LAK on r²SCAN geometries predicts that an O atom (bonded to 2 In and 1 Ga; 3.92 Å from the defect) at an O vacancy holding two H (charge 0; as two H on metals; the missing O was bonded to 3 In and 1 Zn; nearest metals In at 1.8 Å, Zn at 2.0 Å, In at 2.2 Å, In at 2.6 Å and Ga at 3.5 Å) in amorphous form of InGaZnO4 (remark: such values missed their lab check; a learned potential made the glass; includes a lasting rearrangement of the glass) has a ¹⁷O QCC (C_Q) of 5.34 MHz.